Crystal, Case, Functional, Remark, C_Q (e²qQ/h) of ⁷¹Ga [MHz]
amorphous InGaZnO4 of low density (5.53 g/cm³), "Ga atom (bonded to 4 O; 3.69 Å from the defect) at an O vacancy (charge 0; the missing O was bonded to 1 In, 1 Ga and 1 Zn; nearest metals Ga at 1.5 Å, Zn at 1.7 Å, In at 2.1 Å, Ga at 2.8 Å and Ga at 3.3 Å)", LAK on r2SCAN geometries, such values missed their lab check; a learned potential made the glass, -13.6